DFT results

r2SCAN+rVV10 shifted to the HSE06 gap gives (NH4)2ReI6 (space group P4/mnc) a calculated excess of the optical onset over the energy gap of 0.08 eV, a direct absorption edge (α = 10 μm⁻¹) of 2.54 eV, a direct absorption coefficient at 589 nm of 0.00 per μm and an ideal PCE at 0.5 μm absorber thickness (direct transitions only) of 16.9 %.